Q: What does r²SCAN ΔSCF on r²SCAN+rVV10 geometries give for an F atom (in C5HF6O2; bonded to C; F-C 1.32 Å; one of 2 alike) of reacted hexafluoroacetylacetone (enol) (split into C5HF6O2 (on Hf) and H (on O)) on fluorinated monoclinic HfO2(001), with 7.6 bridging F per nm² (coverage 0.95 per nm²) (remark: not checked against measurements; one of several forms of this termination; the surface is metastable, as it has a lower form; other products may be lower)?
A: The F 1s chemical shift relative to F bonded to C in gas-phase Hhfac, mean over 3 alike atoms is -0.38 eV, the initial-state part of the F 1s shift (relative to F bonded to C in gaseous Hhfac, a mean over 3 such atoms) is 0.65 eV and the final-state (screening) part of the F 1s shift (relative to F bonded to C in gaseous Hhfac, a mean over 3 such atoms) is -1.03 eV.

Q: What does PBEsol ΔSCF on r²SCAN+rVV10 geometries give for an F atom (in F3Si; bonded to Si; one of 2 alike) of reacted SiF4 (split into F3Si (on O and Ti) and F (on Ti)) on clean anatase TiO2(101) (at a coverage of 0.86/nm²) (remark: not checked against measurements; other products may be lower)?
A: The F 1s BE shift (reference: F attached to Si in SiF4 vapor) is -2.10 eV.

Q: What does HSE06 ΔSCF on r²SCAN+rVV10 geometries give for an F atom (bonded to Al of the surface; F-surface Al 1.64 Å) of the adsorbed product of the step WF5* → WF4* + F* (earlier: WF6 dissociates at its bond to F) on bare alpha-Al2O3 (0001) (at a coverage of 0.73/nm²) (remark: not checked against measurements; the product may have lower forms)?
A: The F 1s BE shift (reference: F attached to W in WF6 vapor) is -4.07 eV.